r2SCAN+rVV10 run on LiMoIn26P26 (R3m, no. 160) finished: modulus of rigidity (G) = 32 GPa, E-modulus = 83 GPa